First-principles data

## FeGe2 (I4/mcm), Rh substituting for Fe, 1 in 8
DFT-r2SCAN results
mean density of states in a window of roughly ±0.4 eV centred on EF: 0.426 states/eV per atom
spin polarization P close to the Fermi level: -17.82 %
net μ_spin per cell: 10.29 μB
maximum local spin moment: 1.891 μB

## Ir2La3 (No. 148)
vdW-DF2 results
mean density of states in a window of roughly ±0.4 eV centred on EF: 0.820 states/eV per atom